DFT results

Crystal  Symmetry  Case  Method  Result
Cu2In  Cmcm  +0.5% biaxial strain in the (001) plane  r²SCAN  unit cell dimension a 8.849 Å; length of lattice vector b 4.765 Å; cell parameter along the c axis 4.283 Å; theoretical density 8.898 g/cm^3; ⟨d_NN⟩ 2.579 Å; shortest bond length from In to its first coordination sphere 2.704 Å
Pd3Cu5  Cmmm  -  r²SCAN  unit cell dimension a 6.985 Å; length of lattice vector b 7.667 Å; cell parameter along the c axis 3.840 Å; theoretical density 10.29 g/cm^3; ⟨d_NN⟩ 2.569 Å; shortest bond length from Pd to its first coordination sphere 2.546 Å